r2SCAN with HSE06 band edges run on Li contact to BP(110) (remark: this method failed a lab check: a barrier's change between two contacts on one III–V crystal; this method failed a lab check: a barrier's change between two nitrides or other such compounds on Si or Ge) finished: Ec − EF at the interface = 1.15 eV, EF − Ev at the interface = 0.793 eV
r2SCAN+rVV10 with HSE06 band edges run on K2HgO2(001)/BaSrTi2O6(110) [perovskite (100)] heterostructure finished: barrier height for holes going from K2HgO2 to BaSrTi2O6 = -0.930 eV, barrier height for electrons going from BaSrTi2O6 to K2HgO2 = -0.949 eV
HSE06 with spin-orbit coupling where it matters, at 300 K run on TeO3 (space group P321), carriers: electrons finished: conduction-band DOS effective mass from HSE06 = 0.49 m_0
r2SCAN+rVV10 run on BaZrO3(110)/BaBiO3(010) interface, coincidence cell 3 finished: ideal work of separation = 2.32 J/m2, smallest cross-interface atomic separation = 2.06 Å, interface dipole potential = -0.225 eV
r2SCAN+rVV10 with HSE06 band edges run on I-42d ZnSiAs2(110) on Cmce BaSiN2(010) finished: barrier height for holes going from ZnSiAs2 to BaSiN2 = -0.0942 eV, barrier height for electrons going from BaSiN2 to ZnSiAs2 = -2.54 eV
HSE06+SOC run on junction between InxGa1−xAs (x = 0.5625) and In0.6875Al0.3125As0.3125P0.6875, pseudomorphic on InP(001) finished: barrier height for electrons going from In0.5625Ga0.4375As to In0.6875Al0.3125As0.3125P0.6875 = 0.581 eV, barrier height for holes going from In0.5625Ga0.4375As to In0.6875Al0.3125As0.3125P0.6875 = 0.411 eV, calculated energy gap of In0.5625Ga0.4375As = 0.601 eV, calculated energy gap of In0.6875Al0.3125As0.3125P0.6875 = 1.59 eV
r2SCAN with HSE06 band edges run on Ba contact to Si(001) finished: Ec − EF at the interface = 0.0707 eV, EF − Ev at the interface = 1.05 eV
r2SCAN+rVV10 with HSE06 band edges run on WS2(0001)/CuSbS2(001) heterostructure finished: barrier height for holes going from WS2 to CuSbS2 = -0.166 eV, barrier height for electrons going from CuSbS2 to WS2 = -0.302 eV